DFT results

gas-phase reaction Ru(C2H5)Cp(CO)2 + cyclo[OSiH2OSiH2] → Ru(OSiH2OSiH2CH2CH3)Cp(CO)2, second reactant: a molecular model of a siloxane ring of two Si; surface modeled: silica; transition-state theory with Eckart tunneling on PW6B95-D3(BJ)//ωB97X-D3(BJ) (remark: not checked against measurements; part of the path wasn't followed, so the barrier may be higher); log₁₀ of the rate coefficient in cm³ molecule⁻¹ s⁻¹ at 100 °C in the high-pressure limit -39.6; log₁₀ of the rate coefficient in cm³ molecule⁻¹ s⁻¹ at 200 °C in the high-pressure limit -34.4; log₁₀ of the rate coefficient in cm³ molecule⁻¹ s⁻¹ at 300 °C in the high-pressure limit -31.0; log₁₀ of the rate coefficient in cm³ molecule⁻¹ s⁻¹ at 400 °C in the high-pressure limit -28.6
ScHCl (R-3m), r2SCAN structure; LAK + Boltzmann transport with a constant mean free path (remark: not checked against measurements; without dispersion, so weakly bound layers or chains may lie too far apart); transverse orbital magnetoresistance Δρ/ρ at Bλ = 100 T nm (averaged over three axes) 1.1 %; transverse orbital magnetoresistance Δρ/ρ at Bλ = 1000 T nm (averaged over three axes) 62 %; longitudinal orbital magnetoresistance Δρ/ρ at Bℓ = 100 T nm, averaged over three axes 0.22 %; longitudinal orbital magnetoresistance Δρ/ρ at Bℓ = 1000 T nm, averaged over three axes 1.4 %